Calculated properties

At the BEEF-vdW level, the (010) surface plane of monoclinic Ni2AuAgSn4 (#12) (8.2 Å thick layer) shows a theoretical bandgap of 0.00 eV.
According to HISS, a (100) film of Fe4Pd4Ni5 (about 9 Å thick (on the ordered crystal's own axes), with Mn for the outermost Fe) has a theoretical bandgap of 0.00 eV.